Calculated properties

| Formula | Space group | System | Method | Defect formation energy [eV] |
|---|---|---|---|---|
| LuAlTe3 | Pnma | neutral tellurium vacancy, Te-rich conditions | HSE06+D3 | 2.83 |